Computed values

Ga7InSe7S in P3m1 / revPBE+D3(BJ) / hole mass (harmonic mean over directions) 0.244 m_e